Computed values

Crystal & Space group & Functional & Result \\
\hline
O$_5$Ti$_2$V & C2/c, #15 & hybrid DFT (HSE06) & thermal-conductivity-weighted median phonon mean free path at 300 K from HSE06 BTE calculations 49.9 nm; fraction of the scattering of heat-carrying phonons arising from four-phonon (4ph) processes in an HSE06 Boltzmann transport calculation at 300 K 5.0 % \\
grattarolaite (Fe$_3$O$_7$P) & R3m, #160 & hybrid DFT (HSE06) & thermal-conductivity-weighted median phonon mean free path at 300 K from HSE06 BTE calculations 25.3 nm; fraction of the scattering of heat-carrying phonons arising from four-phonon (4ph) processes in an HSE06 Boltzmann transport calculation at 300 K 23.7 %; κ$_L$ enhancement of the isotopically pure crystal over natural abundance at 300 K in HSE06 0.14 % \\
spinel nickel germanate & - & hybrid DFT (HSE06) & thermal-conductivity-weighted median phonon mean free path at 300 K from HSE06 BTE calculations 188.6 nm; relative weight of four-phonon processes in the scattering of heat-conducting phonons at 300 K with the HSE06 hybrid functional 3 % \\
lanthanum chromium borate (LaCr$_3$(BO$_3$)$_4$) & R32, #155 & hybrid DFT (HSE06) & thermal-conductivity-weighted median phonon mean free path at 300 K from HSE06 BTE calculations 22.5 nm; fraction of the scattering of heat-carrying phonons arising from four-phonon (4ph) processes in an HSE06 Boltzmann transport calculation at 300 K 14.0 % \\
O$_6$Sr$_2$TaV & I4/m, #87 & hybrid DFT (HSE06) & thermal-conductivity-weighted median phonon mean free path at 300 K from HSE06 BTE calculations 10.1 nm; fraction of the scattering of heat-carrying phonons arising from four-phonon (4ph) processes in an HSE06 Boltzmann transport calculation at 300 K 14.3 % \\
double perovskite NiO$_6$Sr$_2$U & - & hybrid DFT (HSE06) & thermal-conductivity-weighted median phonon mean free path at 300 K from HSE06 BTE calculations 24.1 nm; fraction of the scattering of heat-carrying phonons arising from four-phonon (4ph) processes in an HSE06 Boltzmann transport calculation at 300 K 6.7 % \\
CaMn$_4$O$_8$ & P$\bar{1}$, #2 & hybrid DFT (HSE06) & thermal-conductivity-weighted median phonon mean free path at 300 K from HSE06 BTE calculations 31.7 nm; fraction of the scattering of heat-carrying phonons arising from four-phonon (4ph) processes in an HSE06 Boltzmann transport calculation at 300 K 3.8 %; κ$_L$/κ$_L$,bulk for a grain size of 50 nm (HSE06, 300 K) 59.3 % \\
Nb$_4$O$_{15}$Sr$_5$ & P$\bar{3}$c1, #165 & hybrid DFT (HSE06) & thermal-conductivity-weighted median phonon mean free path at 300 K from HSE06 BTE calculations 10.2 nm; directionally averaged lattice thermal conductivity κ$_L$ of the isotopically pure crystal at 300 K from the HSE06 phonon BTE 2.04 W/m-K; fraction of the scattering of heat-carrying phonons arising from four-phonon (4ph) processes in an HSE06 Boltzmann transport calculation at 300 K 9.4 % \\
BiCa$_2$MnO$_6$ & Cmc2$_1$, #36 & hybrid DFT (HSE06) & thermal-conductivity-weighted median phonon mean free path at 300 K from HSE06 BTE calculations 16.8 nm; fraction of the scattering of heat-carrying phonons arising from four-phonon (4ph) processes in an HSE06 Boltzmann transport calculation at 300 K 16.0 % \\
BeZnGe2Sb4 & I-42m & hybrid DFT (HSE06) & thermal-conductivity-weighted median phonon mean free path at 300 K from HSE06 BTE calculations 537.5 nm; fraction of the scattering of heat-carrying phonons arising from four-phonon (4ph) processes in an HSE06 Boltzmann transport calculation at 300 K 11.4 %; κ$_L$ enhancement of the isotopically pure crystal over natural abundance at 300 K in HSE06 3.9 % \\
O$_4$Ti$_2$V & Fdd2, #43 & hybrid DFT (HSE06) & thermal-conductivity-weighted median phonon mean free path at 300 K from HSE06 BTE calculations 37.7 nm; fraction of the scattering of heat-carrying phonons arising from four-phonon (4ph) processes in an HSE06 Boltzmann transport calculation at 300 K 3.1 % \\
CuO$_8$V$_2$Zn$_2$ & P$\bar{1}$, #2 & hybrid DFT (HSE06) & thermal-conductivity-weighted median phonon mean free path at 300 K from HSE06 BTE calculations 38.4 nm; fraction of the scattering of heat-carrying phonons arising from four-phonon (4ph) processes in an HSE06 Boltzmann transport calculation at 300 K 8.8 % \\
vanadium(III) oxide (V$_2$O$_3$) & C2/c, #15 & hybrid DFT (HSE06) & thermal-conductivity-weighted median phonon mean free path at 300 K from HSE06 BTE calculations 47.4 nm; fraction of the scattering of heat-carrying phonons arising from four-phonon (4ph) processes in an HSE06 Boltzmann transport calculation at 300 K 2.4 %; κ$_L$ enhancement of the isotopically pure crystal over natural abundance at 300 K in HSE06 0.06 % \\
La$_2$SeSn & I4$_1$/amd, #141 & hybrid DFT (HSE06) & thermal-conductivity-weighted median phonon mean free path at 300 K from HSE06 BTE calculations 42.5 nm; fraction of the scattering of heat-carrying phonons arising from four-phonon (4ph) processes in an HSE06 Boltzmann transport calculation at 300 K 15.3 % \\
CdNi$_2$O$_4$ & I4$_1$/amd, #141 & hybrid DFT (HSE06) & thermal-conductivity-weighted median phonon mean free path at 300 K from HSE06 BTE calculations 39.5 nm; relative weight of four-phonon processes in the scattering of heat-conducting phonons at 300 K with the HSE06 hybrid functional 4 % \\
Al$_3$Hf$_3$N & Fd$\bar{3}$m, #227 & hybrid DFT (HSE06) & thermal-conductivity-weighted median phonon mean free path at 300 K from HSE06 BTE calculations 51.3 nm; fraction of the scattering of heat-carrying phonons arising from four-phonon (4ph) processes in an HSE06 Boltzmann transport calculation at 300 K 2.7 % \\
nickel(II) arsenate (Ni$_3$(AsO$_4$)$_2$) & Cmce, #64 & hybrid DFT (HSE06) & thermal-conductivity-weighted median phonon mean free path at 300 K from HSE06 BTE calculations 68.5 nm; fraction of the scattering of heat-carrying phonons arising from four-phonon (4ph) processes in an HSE06 Boltzmann transport calculation at 300 K 2.8 %; κ$_L$ enhancement of the isotopically pure crystal over natural abundance at 300 K in HSE06 0.9 % \\
F$_6$MnNaRb$_2$ & I4/mmm, #139 & hybrid DFT (HSE06) & thermal-conductivity-weighted median phonon mean free path at 300 K from HSE06 BTE calculations 9.9 nm; fraction of the scattering of heat-carrying phonons arising from four-phonon (4ph) processes in an HSE06 Boltzmann transport calculation at 300 K 25.0 % \\
CuGd$_2$RbS$_4$ & Cmcm, #63 & hybrid DFT (HSE06) & thermal-conductivity-weighted median phonon mean free path at 300 K from HSE06 BTE calculations 33.7 nm; fraction of the scattering of heat-carrying phonons arising from four-phonon (4ph) processes in an HSE06 Boltzmann transport calculation at 300 K 12.7 % \\
CuSc$_5$Se$_4$ & I4/m, #87 & hybrid DFT (HSE06) & thermal-conductivity-weighted median phonon mean free path at 300 K from HSE06 BTE calculations 22.2 nm; fraction of the scattering of heat-carrying phonons arising from four-phonon (4ph) processes in an HSE06 Boltzmann transport calculation at 300 K 9.4 % \\
Sc$_2$SiTe & R$\bar{3}$m, #166 & hybrid DFT (HSE06) & thermal-conductivity-weighted median phonon mean free path at 300 K from HSE06 BTE calculations 30.7 nm; fraction of the scattering of heat-carrying phonons arising from four-phonon (4ph) processes in an HSE06 Boltzmann transport calculation at 300 K 6.8 % \\
LuMoO$_4$ & C2/c, #15 & hybrid DFT (HSE06) & thermal-conductivity-weighted median phonon mean free path at 300 K from HSE06 BTE calculations 31.9 nm; fraction of the scattering of heat-carrying phonons arising from four-phonon (4ph) processes in an HSE06 Boltzmann transport calculation at 300 K 5.2 % \\
GdVO4 & I41/amd & hybrid DFT (HSE06) & thermal-conductivity-weighted median phonon mean free path at 300 K from HSE06 BTE calculations 35.9 nm; fraction of the scattering of heat-carrying phonons arising from four-phonon (4ph) processes in an HSE06 Boltzmann transport calculation at 300 K 6.3 % \\
MoO$_3$Y & Pnma, #62 & hybrid DFT (HSE06) & thermal-conductivity-weighted median phonon mean free path at 300 K from HSE06 BTE calculations 4.3 nm; fraction of the scattering of heat-carrying phonons arising from four-phonon (4ph) processes in an HSE06 Boltzmann transport calculation at 300 K 24.9 % \\